{"compound": "SnZrO₄ (001)", "space_group": "I4₁/amd, no. 141", "system": "film 3.4 angstroms in thickness", "method": "LAK", "ionization potential [eV]": 6.56}
{"compound": "Si₃GeC₂O₄", "space_group": "C2, no. 5", "system": "nanosheet, 1-layer", "method": "PBE+D3(BJ)", "remark": "doubtful", "ionization potential [eV]": 6.81}
{"compound": "AlBN₂ (010)", "space_group": "Cm, no. 8", "system": "film 4.0 angstroms in thickness", "method": "PBE", "ionization potential [eV]": 4.74}
{"compound": "BiSbSTe₂", "space_group": "R3m, no. 160", "system": "nanosheet, 1-layer", "method": "PBE+D3(BJ)", "remark": "doubtful", "ionization potential [eV]": 5.10}